* ScPOTeSe2 in P1, no. 1: DFT-PBEsol E_f -0.99 eV per atom
* Cs2K2Cd2Te3Se in C2, no. 5: DFT-r2SCAN E_f -0.91 eV per atom
* V2CIn in P6_3/mmc, no. 194: DFT (LDA) (remark: doubtful: it includes the strain energy of another functional's geometry) E_f -0.44 eV per atom
* Hf2SiGeO8 in C222, no. 21: DFT-PBEsol E_f -2.75 eV per atom
* In5B2NSb6 in R3m, no. 160: r2SCAN+D3(BJ)-ATM (remark: doubtful: it includes the strain energy of another functional's geometry) E_f 0.20 eV per atom
* Co2RhNi3Zn6 in Immm: DFT-HSE06 E_f -0.10 eV per atom
* CaB2O4 in Cccm: r2SCAN+D3(BJ) E_f -2.86 eV per atom [experimental value: CaB2O4 (Pbcn): formation enthalpy = -2031 kJ/mol (298 K)]
* Ca2ScNbO6 in Fm-3m, no. 225: DFT-r2SCAN E_f -3.28 eV per atom
* GaBr2Cl in P1, no. 1: rVV10 E_f -1.08 eV per atom
* Cu2HfTe3 in P21/m: DFT-PBEsol E_f -0.40 eV per atom
* Ir3Zn in P4/mmm: DFT-PBEsol E_f -0.05 eV per atom
* Ti4V4C3N in I4mm, no. 107: DFT-r2SCAN E_f -0.87 eV per atom
* MgRuTe in F-43m, no. 216: DFT (LDA) E_f -0.11 eV per atom
* Mo3Bi in Pm-3n, no. 223: DFT-r2SCAN E_f 0.53 eV per atom
* MgLa2HfO6 in C2/m: MACE-MPA-0 (machine-learned potential) E_f -3.51 eV per atom
* BaSrGa4O8 in P-31m, no. 162: rMS-RPBEl E_f -2.11 eV per atom
* ordered Hf0.5Ti0.5V2 in F-43m, no. 216: PET-OMat-S (machine-learned potential) E_f 0.05 eV per atom
* MgBiS2I in C2/m, no. 12: DFT-PBEsol E_f -0.89 eV per atom
* Y2CuAl in Fm-3m: MS-PBEl E_f -0.31 eV per atom
* Ti3AlC in Pm-3m: DFT-r2SCAN E_f -0.69 eV per atom
* InGa5PAs5 in Pmm2, no. 25: DFT-r2SCAN E_f -0.44 eV per atom
* ordered Mg0.4Zn0.6S in Imm2, no. 44: DFT-PBEsol E_f -1.06 eV per atom
* Ni2B in P-62m: MACE-MPA-0 (machine-learned potential) E_f -0.24 eV per atom [experimental value: Ni2B (tetragonal, I4/mcm): formation enthalpy = -63.8 kJ/mol (298 K)]
* ordered MgS0.8Se0.2 in R3m, no. 160: DFT-PBEsol E_f -1.37 eV per atom
* BeCd2Zn2Se5 in Imm2, no. 44: PET-MAD-S 1.6 (machine-learned potential) E_f -0.81 eV per atom
* MgZnSi2SbP3 in P1, no. 1: DFT-PBEsol E_f -0.23 eV per atom
* W3Zn2CdMg6 in Fmmm, no. 69: DFT-PBEsol E_f 0.55 eV per atom
* SrGa2Po4 in I422, no. 97: LAK (remark: doubtful: it includes the strain energy of another functional's geometry) E_f -0.57 eV per atom
* BaSr5SPo3Te2 in Cm: DFT-PBEsol E_f -1.67 eV per atom
* MgScRhSn in F-43m: r2SCAN+rVV10 E_f -0.55 eV per atom
* ordered RbSe0.75S0.25 in P3m1, no. 156: DFT-HSE06 E_f -1.02 eV per atom
* TiSn2S3Se3 in P3m1: optB88-vdW E_f -0.68 eV per atom